DFT results

## trigonal GaBPSb (space group P3m1), (10-10)-plane biaxial strain: -1.6%
LDA results
lowest Γ-point phonon frequency excluding acoustic modes (imaginary reported as negative): 69.16 cm⁻¹